When a Zn atom (bonded to 4 O at 1.88 to 1.99 Å) in low-density a-InGaZnO$_4$ model with ρ = 5.24 g·cm⁻³ (sample 1, generated by quenching, no defect introduced) is calculated with DFT-r2SCAN (remark: such values missed their lab check; a learned potential made the glass), the ⁶⁷Zn quadrupolar coupling constant C_Q is -21.9 MHz and the η$_Q$ is 0.81.